Simulation summary

- Hf2 Mo3 N6 Zr1 (space group No. 189), (10-10)-oriented surface, 8.8 Å thick layer: PET-OMat-S (machine-learned potential) surface energy per unit area 1.87 J m-2